{"formula": "hexagonal Zr₄GaO₂S", "sg": "No. 187", "case": "with the lattice vectors of Zr₄GaN₂S", "xc": "AM05", "density of states within about 0.2 eV of the Fermi level [states/eV per atom]": 0.840}